{"formula": "Pt3SeS5", "case": "2D form, biaxial strain ε_∥ = +0.75%", "xc": "rSCAN", "remark": "doubtful", "conduction band minimum below the vacuum level [eV]": 4.79}
{"formula": "Sb2S3", "case": "2D form", "xc": "GGA-PBEsol", "conduction band minimum below the vacuum level [eV]": 4.25}
{"formula": "MnCdCl4", "case": "2D form, fixed MgCdCl4 cell", "xc": "GGA-PBE", "conduction band minimum below the vacuum level [eV]": 4.30}
{"formula": "PbO", "case": "2D form, uniaxial ΔL/L_0 = +1.5% along the in-plane direction orthogonal to a shortest lattice vector", "xc": "GGA-PBEsol", "conduction band minimum below the vacuum level [eV]": 2.05}
{"formula": "PtZrTiS6", "case": "2D form", "xc": "LDA", "conduction band minimum below the vacuum level [eV]": 5.53}
{"formula": "GeSe", "case": "2D form, biaxial strain ε_∥ = +3%", "xc": "GGA-PBE", "conduction band minimum below the vacuum level [eV]": 3.61}
{"formula": "Ge5SiP6", "case": "2D form, biaxial strain ε_∥ = +1.2%", "xc": "GGA-PBE", "conduction band minimum below the vacuum level [eV]": 4.29}
{"formula": "MgAl2S4", "case": "sheet", "xc": "rev-vdW-DF2", "conduction band minimum below the vacuum level [eV]": 3.26}
{"formula": "GeSSe", "case": "sheet", "xc": "r²SCAN", "remark": "doubtful", "conduction band minimum below the vacuum level [eV]": 5.93}
{"formula": "Tl2O", "case": "2D form, biaxial strain ε_∥ = -1.5%", "xc": "PBE+SOC", "conduction band minimum below the vacuum level [eV]": 3.75}
{"formula": "Hf4P2Se3OCl2", "case": "2D form", "xc": "HSE06@PBE", "remark": "doubtful", "conduction band minimum below the vacuum level [eV]": 4.46}
{"formula": "Sn2SSe", "case": "sheet, on the lattice of Pb2SSe", "xc": "GGA-PBEsol", "remark": "doubtful: the k-points may have missed a band edge, or a crossing of bands", "conduction band minimum below the vacuum level [eV]": 3.52}
{"formula": "CrCl3", "case": "2D form, biaxial strain ε_∥ = +1%", "xc": "GGA-PBEsol", "conduction band minimum below the vacuum level [eV]": 4.83}
{"formula": "GeS", "case": "sheet", "xc": "optB88-vdW", "conduction band minimum below the vacuum level [eV]": 3.50}
{"formula": "SnSb2S2Te2", "case": "2D form, biaxial strain ε_∥ = +1%", "xc": "r2SCAN+rVV10", "remark": "doubtful", "conduction band minimum below the vacuum level [eV]": 4.25}
{"formula": "BiSbS3", "case": "2D form, biaxial strain ε_∥ = +1.5%", "xc": "SCAN", "remark": "doubtful", "conduction band minimum below the vacuum level [eV]": 5.45}
{"formula": "HfSTe", "case": "sheet, +1% biaxial strain in its plane", "xc": "GGA-PBE", "conduction band minimum below the vacuum level [eV]": 4.58}
{"formula": "AsSbSeTe2", "case": "sheet", "xc": "GGA-PBE", "conduction band minimum below the vacuum level [eV]": 4.26}
{"formula": "ZrSSe", "case": "2D form", "xc": "GGA-PBEsol", "remark": "doubtful", "conduction band minimum below the vacuum level [eV]": 5.18}
{"formula": "TiZr2S6", "case": "2D form, uniaxial ΔL/L_0 = -1.2% along the in-plane direction orthogonal to a shortest lattice vector", "xc": "GGA-PBEsol", "conduction band minimum below the vacuum level [eV]": 5.60}
{"formula": "ordered In0.5Ga0.5S", "case": "2D form", "xc": "LDA", "remark": "doubtful", "conduction band minimum below the vacuum level [eV]": 4.64}
{"formula": "BiSbSeTe2", "case": "2D form, uniaxial Δa/a_0 = -1.5%, with a the shortest lattice vector", "xc": "GGA-PBE", "conduction band minimum below the vacuum level [eV]": 4.29}
{"formula": "TiPt2Se3S3", "case": "2D form", "xc": "LDA", "remark": "doubtful", "conduction band minimum below the vacuum level [eV]": 5.62}
{"formula": "GeBiSbTe4", "case": "2D form, biaxial strain ε_∥ = +2%", "xc": "GGA-PBE", "remark": "doubtful", "conduction band minimum below the vacuum level [eV]": 5.20}
{"formula": "SnSe2", "case": "2D form, fixed SnS2 cell", "xc": "HSEsol", "conduction band minimum below the vacuum level [eV]": 4.91}
{"formula": "HfSeTe", "case": "2D form, biaxial strain ε_∥ = +1.2%", "xc": "GGA-PBE", "conduction band minimum below the vacuum level [eV]": 4.72}
{"formula": "MoW2Se6", "case": "2D form", "xc": "GGA-PBEsol", "conduction band minimum below the vacuum level [eV]": 3.63}
{"formula": "Ti2S3Se", "case": "sheet, -1% uniaxial strain along a shortest lattice vector", "xc": "r²SCAN", "conduction band minimum below the vacuum level [eV]": 5.81}
{"formula": "ordered Hf0.5Zr0.5S2", "case": "2D form", "xc": "PBE0@PBE", "conduction band minimum below the vacuum level [eV]": 4.51}
{"formula": "Sc2Te3", "case": "2D form, uniaxial Δa/a_0 = +2%, with a the shortest lattice vector", "xc": "GGA-PBEsol", "conduction band minimum below the vacuum level [eV]": 4.82}
{"formula": "Sn3PbS2Se2", "case": "2D form, biaxial strain ε_∥ = -1.5%", "xc": "PBE0@PBE", "remark": "doubtful", "conduction band minimum below the vacuum level [eV]": 2.71}
{"formula": "WO2", "case": "2D form", "xc": "GGA-PBE", "conduction band minimum below the vacuum level [eV]": 5.08}